Simulation summary

Task: estimate the r2SCAN meta-GGA result for YCoAl₂ intermetallic (space group No. 63) (+0.5% uniaxial strain along [100]) (remark: without LO-TO splitting).
Answer: highest-frequency Γ mode without LO–TO splitting 358 cm-1

Task: estimate the optB86b-vdW result for K2Cd2SSe2 (space group C2/m) (remark: doubtful).
Answer: hole effective mass (harmonic mean over directions) 0.626 m_e

Q: What does MACE-MPA-0 (machine-learned potential) give for NaCd₂AlSe₃S (space group No. 8)?
A: The E_form is -0.86 eV/atom.

Task: estimate the rVV10 result for HfSn2S4Se2 (space group Cm) (+1.2% biaxial strain in the (001) plane).
Answer: strain energy 2.585 meV/atom and average in-plane stress (σ_xx + σ_yy)/2 (tensile > 0) 1.374 GPa

Task: estimate the PBEsol0 result for ordered Zr₀.₂₅Ti₀.₅Hf₀.₂₅O₂ (space group No. 65).
Answer: computed minimum direct energy gap 4.612 eV

Task: estimate the MACE-MPA-0 (machine-learned potential) result for BaSrHf₃Se₈ (barium strontium hafnium selenide) (space group No. 8) (on the lattice of BaSrHf3S8) (remark: without LO-TO splitting).
Answer: highest-frequency Γ mode without LO–TO splitting 236 cm-1

Q: What does MACE-MPA-0 (machine-learned potential) give for CoIr₅ intermetallic (space group No. 123) (remark: without LO-TO splitting)?
A: The highest-frequency Γ mode without LO–TO splitting is 223 cm-1.

Q: What does HSE06 hybrid DFT give for MoNi₅ intermetallic (space group No. 2)?
A: The atomic volume is 11.1 A^3/atom.

Q: What does GFN1-xTB (tight binding) give for ordered AlAs₀.₈₇₅Sb₀.₁₂₅ (space group No. 115)?
A: The atomic volume is 22.1 A^3/atom.

Q: What does MACE-MPA-0 (machine-learned potential) give for stannite Cu₂HgSnS₄ (+1.5% biaxial strain in the (001) plane)?
A: The strain energy is 1.689 meV/atom and the average in-plane stress (σ_xx + σ_yy)/2 (tensile > 0) is 0.817 GPa.

As measured, B (amorphous) has a smallest direct gap of 1.38 eV (film, from spectral dependence of imaginary permittivity, optical constants).
Task: estimate the r²SCAN+D4 result for α-rhombohedral B.
Answer: computed minimum direct energy gap 1.995 eV

Task: estimate the HSE06 hybrid DFT result for Ta3Cd (space group Cmmm) (remark: doubtful: it includes the strain energy of another functional's geometry).
Answer: E_form 0.09 eV/atom